| compound | symmetry | system | method | Voigt–Reuss–Hill shear modulus [GPa] | Young's modulus E in the Hill approximation [GPa] | C11 [GPa] | C12 [GPa] | C44 [GPa] | Hill-averaged Poisson ratio | measured |
|---|---|---|---|---|---|---|---|---|---|---|
| iron (Fe) | Fm3̄m, #225 | 7.5 GPa | PET-OMAD-S (machine-learned potential) | 216.8 | 535.7 | 546.8 | 233.3 | 269.3 | 0.236 | Fe (Im-3m) at ambient pressure: shear modulus = 81.6 GPa (293 K, soft), Young's modulus = 207 GPa (annealed); Fe (bcc, Im-3m) at ambient pressure: Poisson's ratio = 0.3 |